DFT results

Calculations on rhombohedral Al2Cu4MgLa (R-3m) with r2SCAN yield a 5d-projected local density of states at the Fermi level per eV per lanthanum atom of 1.55, a 4f-projected local density of states at the Fermi level per eV per lanthanum atom of 0.11, a 3d-projected local density of states at the Fermi level per eV per copper atom of 0.14 and a 3p-projected local density of states at the Fermi level per eV per aluminum atom of 0.98.

With r2SCAN+rVV10, we obtain for tetragonal Pb2KCl6 (P42/mnm) a 6s-projected local density of states at the Fermi level per eV per lead atom of 0.34, a 6p-projected local density of states at the Fermi level per eV per lead atom of 0.029 and a 3p-projected local density of states at the Fermi level per eV per chlorine atom of 0.29.